Calculations on rhombohedral Li₂Ca₄HgCd [#166] with r2SCAN yield a calculated band gap of 0.0 eV.
Calculations on tetragonal K₂CdF₂Br₂ [#123] with SevenNet-l3i5+D3(BJ) (machine-learned potential) yield an enthalpy of formation of -2.1 eV per atom.